{"compound": "a-Al2O3 with a surface OH coverage of 7.2 per nm²", "system": "reaction MoCl5 → MoCl4* + Cl* at a full inhibitor layer of hexanethiol (bound by HexSH + OH* → C6H13S* + H2O; 4.5 per nm²), less one molecule per cell,, A = 1.11 nm² per cell", "method": "HSE06-D3(BJ)//r2SCAN+rVV10", "remark": "not checked against measurements; one patch of a glass that a learned potential made; the slab has a lower form; the top may be a constrained point on the way into the layer", "transition-state energy relative to the separated reactants [eV]": -0.19, "activation energy from the adsorbed state [eV]": 0.72, "shift of the transition-state energy by the inhibitor, inhibited less uninhibited surface, each at its best site [eV]": 1.77}
{"compound": "a-Si3N4 slab terminated by NH2 (4.3 nm⁻²) and NH (4.3 nm⁻²)", "system": "reaction N-[C4H8O]* + Hf(NEtMe)4 → N-Hf(NEtMe)3* + [C4H8O]NEtMe* (Hf(NEtMe)4 = tetrakis(ethylmethylamido)hafnium) at a full inhibitor layer of butanal (bound by butanal → C4H8O*; 0.9 per nm²), A = 1.16 nm² per cell", "method": "optB88-vdW//r2SCAN+rVV10", "remark": "not checked against measurements; an unconfirmed saddle; its edge-sharing tetrahedra may be unusually reactive; one patch of a glass that a learned potential made; the slab has a lower form", "transition-state energy relative to the separated reactants [eV]": 0.89}